Simulation summary

r2SCAN run on monoclinic N7 Sc4 Y3 (space group C2/m), neutral vacancy on the Y sublattice (V_{Y}) (site 1 of 2), 42-atom cell, from the pure elements finished: defect formation energy = 9.00 eV
LDA run on MgCdZnO3 (space group Cm), neutral H interstitial, under +1% of biaxial strain in the (11-20) plane, 24-atom cell, from the pure elements (remark: doubtful: it includes the strain energy of another functional's geometry) finished: defect formation energy = 0.67 eV